Computed values

HSE06 + SOC gives the Si1−xGex (x = 0.46875)/Si1−xGex (x = 0.15625) heterojunction, strained to Si0.53125Ge0.46875 (001) a band offset CBM(second layer) − CBM(first layer) of -0.282 eV, a band offset VBM(first layer) − VBM(second layer) of 0.177 eV, a calculated energy gap of the first layer of 0.975 eV and a calculated energy gap of the second layer of 0.870 eV.